First-principles data

| formula | symmetry | system | method | remark | result | measured |
|---|---|---|---|---|---|---|
| CsMg3CdAs3 | Pmm2, #25 | - | r²SCAN | - | conduction-band effective mass 0.36 m_e | - |
| InNi5 | P-62m, #189 | - | MS-PBEl | - | net magnetization 0.35 μB/atom | - |
| Sr2GeO2Se2 | C2/m, #12 | - | r²SCAN | doubtful | conduction-band effective mass 1.27 m_e | - |
| Ba2HfSe4 | P21/m | +3.38% shear strain between [100] and [010] | HSE06 | - | calculated smallest direct gap 3.006 eV; strain energy E_s 0.095 meV atom⁻¹; shear stress σ_s 0.036 GPa | - |
| TiVMo2N2 | Amm2, #38 | - | RPA@r²SCAN | - | formation enthalpy -0.69 eV atom⁻¹ | - |
| ZnNiO2 | Pmmm, #47 | - | HSE06 | - | calculated band gap 3.32 eV | - |
| MoRh | P4/mmm, #123 | -2.4% biaxial strain in the (001) plane | MN12-SX | - | calculated band gap 0.00 eV | unstrained MoRh (phase not stated): band gap = 0 eV (a metal, no gap) |
| Cu3Au-type PtCu3 | - | +1.5% uniaxial strain along [110] | r²SCAN-L | - | DOS near E_F (about ±0.2 eV) 0.421 states/eV per atom | - |
| NaTiS2 | P-3m1 | - | GGA-PBEsol | - | DOS near E_F (about ±0.2 eV) 0.568 states/eV per atom; ⟨v_F⟩ 3.329 10⁵ m/s | - |
| RuPd3Ge4 | Pm, #6 | - | SevenNet-l3i5 (machine-learned potential) | - | bulk modulus K 118 GPa | - |
| W5Al2C3 | R-3m, #166 | - | HSE06 | - | V/N 12.6 Å³ per atom | - |
| ReTe2Cl12 | P-1, #2 | -1.2% uniaxial strain along [001] | LDA | - | calculated band gap 0.35 eV | - |